| Formula | Symmetry | Case | Theory | Remark | Result |
|---|---|---|---|---|---|
| (100)-oriented AgNiZn4 surface | C2/m | slab thickness = 17.2 Å | HSE | - | computed Eg 0.00 eV |
| (110)-oriented rock-salt NNd surface | - | slab thickness = 3.5 Å | r²SCAN | - | E_vac − E_CBM 1.45 eV |
| In8Mg | I4/mmm | copper substitutional on magnesium (Cu_{Mg}), 1 of 4 replaced | GGA-PBEsol | doubtful | ΔE_sub 1.00 eV |
| Hf2SSe7Ti2 | P3m1 | neutral titanium-on-hafnium antisite defect (Ti_{Hf}) (next to 3 S and 3 Se), supercell size: 36 atoms, reference: pure elements | LDA | doubtful: it includes the strain energy of another functional's geometry | E_form 0.83 eV |
| (10-10)-oriented P2YZr surface | R-3m | slab thickness = 8.8 Å | r²SCAN | - | mean nearest-neighbor separation 2.584 Å; height difference between the highest and lowest nuclei in the film 8.023 Å; shortest interatomic distance 2.470 Å |
| Fe4Pd4Rh | I4/mmm | neutral palladium-site vacancy (V_{Pd}), 27 atoms per supercell | r²SCAN | - | density of electronic states g(E) within roughly 0.4 eV on either side of the Fermi level 0.752 states/eV per atom; spin polarisation near the Fermi level -61.25 %; net magnetic moment of the simulation cell (spin only) 44.99 μ_B; largest single-site spin moment (m_max) 3.347 μ_B |
| AlB5N6 | P-62m | - | evGW0@r2SCAN | - | computed Eg 5.82 eV |
| (100)-oriented CoSiSr surface | P4/nmm | slab thickness = 7.7 Å | r²SCAN | - | vacuum work function 3.24 eV |
| Br2NbO | C2 | - | r2SCAN+D3(BJ)-ATM | - | formation energy per atom -1.91 eV per atom |
| GaNiSc2 | P4/mmm | neutral nickel-site vacancy (V_{Ni}), supercell size: 32 atoms, reference: pure elements | LDA | doubtful: it includes the strain energy of another functional's geometry | E_form 1.44 eV |
| Cu2GePdSe4 | I-42m | arsenic substitutional on selenium (As_{Se}), 1 of 16 replaced | WC | - | density of electronic states g(E) within roughly 0.4 eV on either side of the Fermi level 0.537 states/eV per atom |
| (100)-oriented CuMg2Sc surface | I4/mmm | slab thickness = 4.5 Å | r²SCAN | - | mean nearest-neighbor separation 2.663 Å; height difference between the highest and lowest nuclei in the film 2.720 Å; shortest interatomic distance 2.519 Å |
| In5ScN6 | Pmm2 | - | r²SCAN | - | CBM effective mass 0.12 m₀ |
| MgNi8Y3 | Cm | neutral yttrium-site vacancy (V_{Y}) (next to 12 Ni and 4 Y), 36 atoms per supercell | r²SCAN | - | density of electronic states g(E) within roughly 0.4 eV on either side of the Fermi level 0.836 states/eV per atom |
| Ca4Pd3Sb8 | P-4m2 | Cd substituting for Pd (site 2 of 3), 1 in 6 | GGA-PBEsol | - | ΔE_sub 1.06 eV |
| AlGaHgS3Se | P1 | indium substitutional on mercury (In_{Hg}), 1 of 5 replaced | r²SCAN | - | unit-cell parameter a 5.684 Å; lattice constant b 5.761 Å; unit-cell edge length c 6.469 Å; mean dopant-site bond length (CN = 4) 2.607 Å; relative change in volume per atom 1.293 % |